DFT results

When YZrO₂ (P4/mmm, No. 123) is calculated with MACE-MPA-0 (machine-learned potential) (remark: without LO-TO splitting), the top zone-centre optical mode is 334 cm⁻¹.